DFT results

α-niobium(IV) oxide (I41/a), V(Nb)^{×} (site 1 of 2), supercell size: 48 atoms, chemical potential limit: Nb-rich; MS2 (remark: doubtful: it includes the strain energy of another functional's geometry); formation energy E_f: 3.3 eV
Al3Au4GeSr2 (P-4m2), V(Al)^{×} (4-fold site), 40 atoms per supercell; r2SCAN; average outward relaxation of the first-neighbor shell around the defect: 0.113 Å; displacement d_max of the most displaced host atom: 0.123 Å
Rh6S5SbSn6 (P-1), middle pair; CHGNet 0.3.0+D3(BJ) (machine-learned potential); pairwise interaction energy ΔE_int (positive = repulsive): 0.020 eV
La5RuSe4 (I4/m); HSE06; near-Fermi-level density of states (DOS, window half-width ≈ 0.2 eV): 0.572 states/eV per atom